Calculated properties

Crystal	Case	Functional	Remark	Photon energy at which the O K-edge absorption cross section first reaches 0.25 Mb [eV]	Absorption-weighted mean photon energy ⟨E⟩ at the O K edge from 528 to 548 eV [eV]	O K-edge NEXAFS peak position (1st of 2) [eV]	O K-edge absorption peak energy (2nd of 2 peaks) [eV]
amorphous InGaZnO4 with a low mass density of 5.53 g cm⁻³	O atom (of a hydroxyl; neighbours Ga at 1.95 Å (which has 4 O), Ga at 2.17 Å (5 O), Zn at 2.20 Å (5 O); H at 0.976 Å; 0.98 Å from the defect) at interstitial H (charge +1; as a hydroxyl; nearest metals Ga at 2.4 Å, Ga at 2.6 Å, Zn at 2.6 Å, Zn at 2.9 Å and Ga at 3.0 Å), broadening = 1 eV, energy calibrated to expt. ZnO peak	LAK with a full core hole on r2SCAN geometries	such values missed their lab check; a learned potential made the glass	533.96	539.22	536.1	539.9